Calculated properties

Q: What does r2SCAN+U shifted to the HSE06 gap give for monoclinic Ag2Co2GeO6 (space group C2/m, No. 12)?
A: The refractive index at 589 nm (perpendicular to the ab plane) is 2.30, the refractive index at 589 nm (along b) is 2.38 and the refractive index at 589 nm (along a) is 2.41.

Q: What does r2SCAN+U+rVV10 shifted to the HSE06 gap give for tetragonal silver manganese chloride (Ag2MnCl4) (space group I-42m, No. 121)?
A: The refractive index at 589 nm (across c) is 1.83 and the refractive index at 589 nm (along c) is 1.89.

Q: What does r2SCAN+rVV10 shifted to the HSE06 gap give for tetragonal zinc beryllium telluride (Zn3BeTe4) (space group I-42m, No. 121)?
A: The refractive index at 589 nm (across c) is 2.93 and the refractive index at 589 nm (along c) is 2.92.

Task: estimate the r2SCAN shifted to the HSE06 gap result for Nd2NCl2F (space group Ibam).
Answer: refractive index at 589 nm (along a) 2.09, refractive index at 589 nm (along b) 2.12 and refractive index at 589 nm (along c) 2.19

Q: What does r2SCAN+U shifted to the HSE06 gap give for rhombohedral Ce2SeF4 (space group R-3m, No. 166)?
A: The refractive index at 589 nm (across c) is 1.97 and the refractive index at 589 nm (along c) is 1.98.

Task: estimate the r2SCAN shifted to the HSE06 gap result for Zn7Sb2O12 (space group C2/c).
Answer: refractive index at 589 nm (at 29° from c) 1.96, refractive index at 589 nm (along b) 1.98 and refractive index at 589 nm (at 46° from a) 1.99

Task: estimate the r2SCAN+rVV10 shifted to the HSE06 gap result for orthorhombic potassium gold selenide (KAuSe5) (space group Ibam, No. 72).
Answer: refractive index at 589 nm (along a) 2.80, refractive index at 589 nm (along b) 3.54 and refractive index at 589 nm (along c) 3.73

Task: estimate the r2SCAN shifted to the HSE06 gap result for monoclinic calcium phosphide (CaP2) (space group P21/c, No. 14).
Answer: refractive index at 589 nm (perpendicular to the bc plane) 3.33, refractive index at 589 nm (along b) 3.56 and refractive index at 589 nm (along c) 3.96

Q: What does r2SCAN shifted to the HSE06 gap give for triclinic copper gallium aluminum selenide (Cu4Ga3AlSe8) (space group P1, No. 1)?
A: The refractive index at 589 nm (at 36° from b) is 3.05, the refractive index at 589 nm (at 38° from c) is 3.11 and the refractive index at 589 nm (at 40° from a) is 3.11.

Q: What does r2SCAN shifted to the HSE06 gap give for orthorhombic rubidium barium plutonium oxide (Rb2BaPuO5) (space group Immm, No. 71)?
A: The refractive index at 589 nm (along a) is 1.90, the refractive index at 589 nm (along b) is 1.96 and the refractive index at 589 nm (along c) is 1.93.

Task: estimate the r2SCAN shifted to the HSE06 gap result for orthorhombic CsPbPO4 (space group Pnma, No. 62).
Answer: refractive index at 589 nm (along a) 1.84, refractive index at 589 nm (along b) 1.83 and refractive index at 589 nm (along c) 1.82

Q: What does r2SCAN+rVV10 shifted to the HSE06 gap give for monoclinic InGeF3 (space group P21, No. 4)?
A: The refractive index at 589 nm (at 39° from a) is 1.89, the refractive index at 589 nm (at 50° from c) is 2.16 and the refractive index at 589 nm (along b) is 2.24.